Simulation summary

## reduced-density amorphous InGaZnO4 (ρ = 4.75 g cm⁻³), O atom (bonded to 2 In, 1 Ga and 1 Zn; 2.93 Å from the defect) at an O vacancy with one H 3.0 Å away (charge -1; as H on metal; the missing O was bonded to 2 In and 1 Zn; the metals nearest to the vacant site are In at 1.4 Å, In at 2.4 Å, Zn at 2.6 Å, Ga at 3.1 Å and In at 3.7 Å)
DFT (r2SCAN) results
remark: such values missed their lab check; a learned potential made the glass; metals trap two of the electrons, and in HSE06 such forms are almost never as stable as charge +1
¹⁷O quadrupolar coupling constant C_Q: 3.25 MHz
electric field gradient asymmetry parameter: 0.65

## amorphous InGaZnO_x (In/Ga/Zn molar ratio 10/1/1), O atom (bonded to 2 In and 1 Ga; 3.03 Å from the defect) at an O vacancy with one H 3.6 Å away (charge -1; as H on metal; the missing O was bonded to 3 In and 1 Zn; the metals nearest to the vacant site are In at 1.7 Å, In at 2.0 Å, In at 2.3 Å, In at 3.5 Å and In at 3.9 Å)
DFT (r2SCAN) results
remark: such values missed their lab check; a learned potential made the glass; it may ionize in a larger cell; metals trap two of the electrons, and in HSE06 such forms are almost never as stable as charge +1
¹⁷O quadrupolar coupling constant C_Q: 4.32 MHz
electric field gradient asymmetry parameter: 0.43

## amorphous InGaZnO_x (In/Ga/Zn molar ratio 2/3/1), O atom (neighbours Ga at 1.82 Å (which has 4 O), Ga at 1.86 Å (4 O), Ga at 2.03 Å (4 O); 2.49 Å from the defect) at an O vacancy holding two H (charge 0; as two H on metals; the missing O was bonded to 1 In, 2 Ga and 1 Zn; nearest metals Ga at 2.0 Å, Ga at 2.2 Å, In at 2.3 Å, Zn at 2.8 Å and Ga at 3.4 Å)
DFT (r2SCAN) results
remark: such values missed their lab check; a learned potential made the glass; the sign means little, as η is near 1
¹⁷O quadrupolar coupling constant C_Q: 5.72 MHz
electric field gradient asymmetry parameter: 0.90

## amorphous gallium zinc oxide with an atomic Ga:Zn ratio of 2:1, O atom (bonded to 2 Ga and 1 Zn; 3.65 Å from the defect) at interstitial H (charge -1; as a hydroxyl; nearest metals Zn at 2.3 Å, Ga at 2.4 Å, Ga at 2.5 Å, Ga at 2.7 Å and Ga at 2.8 Å)
DFT (r2SCAN) results
remark: such values missed their lab check; a learned potential made the glass; metals trap two of the electrons; includes a lasting rearrangement of the glass
¹⁷O quadrupolar coupling constant C_Q: 5.41 MHz
electric field gradient asymmetry parameter: 0.69